formula, space group, system, functional, result
In2Rh, #140, -, r2SCAN, volume per atom 20.2 Å^3/atom
Ag3AlF8, #21, -2% strain applied along the [100] axis, r2SCAN, electronic density of states near the Fermi level (within about 0.4 eV) 0.496 states/eV per atom; strain energy 0.828 meV per atom; uniaxial stress σ (positive in tension) -0.601 GPa